Computed values

BeCd3S3Te (R3m)
functional: LC-ωPBE
lowest optical phonon at the zone centre (negative if imaginary): 52.12 cm⁻¹

AuBrCl (P2_1/m)
functional: rVV10
lowest optical phonon at the zone centre (negative if imaginary): 18.26 cm⁻¹

InAgAu4 (C2/m)
functional: PET-OMAD-S (machine-learned potential)
lowest optical phonon at the zone centre (negative if imaginary): 54.84 cm⁻¹

Pb3O4 (P2_1/c)
functional: r2SCAN+rVV10
lowest optical phonon at the zone centre (negative if imaginary): 48.00 cm⁻¹

NaKCsSb (P-3m1)
functional: MACE-MPA-0 (machine-learned potential)
lowest optical phonon at the zone centre (negative if imaginary): 32.60 cm⁻¹

In5P2Sb3 (I-4m2)
functional: DFT-PBEsol
lowest optical phonon at the zone centre (negative if imaginary): 32.39 cm⁻¹

Ta2O5 (Pbam)
functional: DFT-PBEsol
lowest optical phonon at the zone centre (negative if imaginary): 50.45 cm⁻¹
mean lattice thermal conductivity at 300 K: 3.322 W/(m K)
mean lattice thermal conductivity at 300 K with a single isotope of each element: 3.323 W/(m K)
experiment: Ta2O5 (phase not stated): thermal conductivity = 0.2 W/(m K) (thin film coating, photothermal displacement)

MgAgAlTe3 (Cm)
functional: HSE03
lowest optical phonon at the zone centre (negative if imaginary): 36.14 cm⁻¹

GaAlNP (P1), +1.5% uniaxial strain along [100]
functional: PET-MAD-S 1.6 (machine-learned potential)
lowest optical phonon at the zone centre (negative if imaginary): 116.4 cm⁻¹

C54 TiGe2, -1.5% uniaxial strain along [001]
functional: DFT-r2SCAN
lowest optical phonon at the zone centre (negative if imaginary): 96.13 cm⁻¹

Os2SrO6 (P-31m)
functional: HSE12
lowest optical phonon at the zone centre (negative if imaginary): -89.52 cm⁻¹

W2ZrTa3 (P4/mmm)
functional: PET-OMat-S (machine-learned potential)
lowest optical phonon at the zone centre (negative if imaginary): 58.85 cm⁻¹